Simulation summary

rev-vdW-DF2 predicts that the band of the umbrella of CH3 bonded to C (one mode per cell) at the reacting site after the step O-SiMe3* + ZnEt2 → O-ZnEt* + SiMe3Et (earlier: SiMe3(NMe2) binds at O-H and loses NMe2 as HNMe2) on α-cristobalite SiO2(101) with 4.9 single silanols per nm² (1.6 nm² cell) (remark: not checked against measurements; the product may have lower forms) has an integrated IR absorption intensity per cell, polarised along the surface normal of 0.3 km/mol.